DFT results

Crystal, System, Functional, Remark, Result
gas-phase abstraction Ir(acac)(CO)2 + O → Ir(CH3C(O)CHC(CH2)O)(CO)2 + OH, acac: acetylacetonate, PBE0-D3(BJ)//ωB97X-D3(BJ), the same calculation in ωB97M-V missed its lab check on activation energies, "ΔHTS (T = 298 K, triplet, step 2/2, rel. to separated reactants) 0.1 kJ mol⁻¹"
amorphous In-Ga-Zn-O (In:Ga:Zn = 3:1:2), "In atom (bonded to 4 O; to 6 O without the defect; 2.69 Å from the defect) at an O vacancy (charge 0; the missing O was bonded to 2 In, 1 Ga and 1 Zn; nearest metals In at 1.7 Å, Ga at 1.8 Å, In at 2.7 Å, Zn at 2.7 Å and Ga at 3.6 Å)", r2SCAN, not checked against measurements; a learned potential made the glass; with the core hole its sign may differ, initial-state contribution to the In 1s binding energy shift from the average over In atoms in the defect-free film -0.02 eV; initial-state chemical shift of the In 1s XPS binding energy from the same atom's defect-free value -0.02 eV